According to transition-state theory on optB88-vdW//r2SCAN+rVV10, the reaction [C2H5O]* + MoCl5 → Cl* + [C2H5O]MoCl4 at a full inhibitor layer of ethanol (bound by EtOH → C2H5O* + ½ H2; 6.7 per nm²) on bare W(110) slab (in-plane cell area 1.48 nm², pressure of the gas 10 Pa) (remark: not checked against measurements; each molecule is taken to wait as the bound ion; other bonds change too; the separated products may be too high; with estimated vibrations) has an Arrhenius desorption energy E_des of the gaseous product, T = 400 °C of 1.28 eV and a decadic logarithm of the rate constant for release of the gaseous product from the surface in s⁻¹ at 400 °C of 10.6.